With r²SCAN, we obtain for SrPdAs (space group P6₃/mmc, hexagonal) a superconducting transition temperature for μ* = 0.10 of 1.7 K and a superconducting transition temperature for μ* = 0.16 of 0.56 K.
Calculations on Mg₃Ir (space group P6₃cm, hexagonal) with PBEsol with spin–orbit coupling yield a superconducting transition temperature for μ* = 0.10 of 0.00 K and a superconducting transition temperature for μ* = 0.16 of 0.00 K.
Calculations on La₄Ni₂Rh (space group Fdd2, orthorhombic) with r²SCAN yield a superconducting transition temperature for μ* = 0.10 of 9.1 K and a superconducting transition temperature for μ* = 0.16 of 7.0 K.
Calculations on ScTe (space group P6₃/mmc, hexagonal) with r²SCAN yield a superconducting transition temperature for μ* = 0.10 of 0.38 K and a superconducting transition temperature for μ* = 0.16 of 0.00 K.
Calculations on CsCl-type NiSi with r²SCAN yield a superconducting transition temperature for μ* = 0.10 of 1.3 K and a superconducting transition temperature for μ* = 0.16 of 0.35 K.
With r²SCAN, we obtain for Sc8InS4 (space group I4/m) a superconducting transition temperature for μ* = 0.10 of 0.00 K and a superconducting transition temperature for μ* = 0.16 of 0.00 K.
With r²SCAN, we obtain for Y₃ZrRh₄ (space group P4/mmm, tetragonal) a superconducting transition temperature for μ* = 0.10 of 0.00 K and a superconducting transition temperature for μ* = 0.16 of 0.00 K.
With r²SCAN, we obtain for SrNiGe₂ (space group Cmcm, orthorhombic) a superconducting transition temperature for μ* = 0.10 of 1.4 K and a superconducting transition temperature for μ* = 0.16 of 0.34 K.